Computed values

With MACE-MPA-0 (machine-learned potential), we obtain for AlB2-type HfB2 (strained +1.5% in shear between [1-100] and [11-20]) a strain energy of 1.648 meV atom⁻¹ and a shear stress τ of 3.525 GPa. With GGA-PBEsol, we obtain for CdAs2O6 (P-31m) (+2.25% uniaxial strain along [0001]) a strain energy of 2.188 meV atom⁻¹ and a uniaxial stress (tension positive) of 3.110 GPa. Calculations on rock-salt MgO (strained +4.5% in shear between [110] and [001]) with PBE+D4 yield a strain energy of 9.167 meV atom⁻¹ and a shear stress τ of 6.763 GPa. Calculations on rutile-type SiO2 (uniaxially strained by +1% along [110]) with GGA-PBEsol yield a strain energy of 1.291 meV atom⁻¹ and a uniaxial stress (tension positive) of 5.394 GPa.